DFT results

| formula | symmetry | method | remark | E_surf [J/m^2] |
|---|---|---|---|---|
| Mg3ZnSb2N6(010) | P2_1 | r2SCAN+rVV10 | may be polar | 1.80 |
| Hf2ZrSi2(110) | P4/mbm | r²SCAN | - | 2.34 |
| MgZn4S5(10-10) | P3m1 | r²SCAN | - | 0.52 |
| Pd3S2(10-11) | R32 | RPBE | - | 0.32 |